Crystal  Symmetry  Case  Theory  Result
LiAu2PbSn2  R3m  -  DFT-LDA  near-Fermi-level density of states (DOS, window half-width ≈ 0.2 eV) 0.472 states/eV per atom
cubic BaFeO3  Pm-3m, cubic  -  DFT (PBE)  near-Fermi-level density of states (DOS, window half-width ≈ 0.2 eV) 0.229 states/eV per atom; spin polarization ratio near the Fermi energy -22.89 %; maximum site-projected spin moment 2.845 μ_B
SrHfSb6  Cm, monoclinic  at 3 GPa  RPBE  near-Fermi-level density of states (DOS, window half-width ≈ 0.2 eV) 0.448 states/eV per atom
Fe2CoMn  R3m  -1.5% biaxial strain in the (0001) plane  DFT (PBEsol)  near-Fermi-level density of states (DOS, window half-width ≈ 0.2 eV) 1.501 states/eV per atom; mean Fermi speed 2.501 10⁵ m/s; spin polarization ratio near the Fermi energy -5.18 %; maximum site-projected spin moment 1.946 μ_B